Calculated properties

| Compound | Method | Barrier height for holes going from CaCd2Sb2 to GaS [eV] | Barrier height for electrons going from GaS to CaCd2Sb2 [eV] |
|---|---|---|---|
| P-3m1 CaCd2Sb2(0001) on P63/mmc GaS(0001) | r2SCAN+rVV10 with HSE06 band edges | 2.20 | 0.504 |